{"compound": "Au5AgLa6", "space_group": "Immm", "method": "DFT (r2SCAN)", "distance between the nearest lanthanum and gold atoms [Å]": 3.16, "distance between the nearest lanthanum and silver atoms [Å]": 3.29}
{"compound": "ReEu3O6", "space_group": "P21/c", "method": "DFT (r2SCAN)", "distance between the nearest rhenium and oxygen atoms [Å]": 1.98, "distance between the nearest europium and oxygen atoms [Å]": 2.33}